Crystal  Space group  Case  Functional  Result
orthorhombic NiB  P2$_{1}$2$_{1}$2$_{1}$  -  DFT (r2SCAN)  mean Bader charge on nickel atoms 0.20 e; mean Bader charge on boron atoms -0.20 e
orthorhombic HfMn$_{10}$Si$_{2}$  Cmcm  -  DFT (r2SCAN)  ρλ figure of merit along the worst transport axis 47.2 ×10⁻¹⁶ Ω m²; current spin polarisation P 4 %
LaNiRuAs2  P4/nmm  99Ru Mössbauer spectrum  DFT (r2SCAN)  isomeric shift of ruthenium referred to Ru metal -0.58 mm/s; e²qQ for Ru -0.04 mm/s; principal component of the electric field gradient at the ruthenium site -0.48 ×10²¹ V/m²; ruthenium electric field gradient (EFG) asymmetry parameter 0.00
Sr4CrN4  Pnma  -  r2SCAN with spin–orbit coupling  VB spin splitting 0.00 meV; VB spin-splitting coefficient α 0.00 eV Å; energy separation of the spin-split conduction bands 0.00 meV; CB spin-splitting coefficient α 0.00 eV Å
Tl3La3NpS8  R-3m  -  r2SCAN+rVV10  first-neighbor distance r(Np–S) 2.71 Å; first-neighbor distance r(La–S) 2.87 Å; first-neighbor distance r(Tl–S) 3.24 Å
Sr8In2Sn  C2/m  -  DFT (r2SCAN)  average Bader volume of Sr 28.3 Å^3; average Bader volume of In 74.7 Å^3; average Bader volume of Sn 76.2 Å^3
orthorhombic LaCuAsP  Imm2  -  DFT (r2SCAN)  bare plasma frequency ω$_{pl}$ 2.74 eV; rms electron group velocity at E$_{F}$ 5.41 ×10⁵ m/s; ρ$_{0λ}$ product 36.4 ×10⁻¹⁶ Ω m²; ħω_p,min 2.44 eV; maximum plasma frequency 2.91 eV; ρ$_{0λ}$ along the best axis 33.7 ×10⁻¹⁶ Ω m²
tetragonal CaPd$_{2}$P$_{2}$  P4/nmm  -  DFT (r2SCAN)  C$_{abs}$/V of a small sphere in water (400–700 nm) 32 μm²/μm³; C$_{abs}$/V of a small sphere in water (700–1350 nm) 4.9 μm²/μm³